{"compound": "Pb₂TeI₂", "space_group": "P3̄m1, trigonal", "system": "carriers: electrons", "method": "PBEsol, with HSE06's band energies", "share of electron resistivity from LA and TA phonon scattering (nearest 5%) [%]": 0.0, "electron density-of-states effective mass (HSE06) [m_0]": 0.36}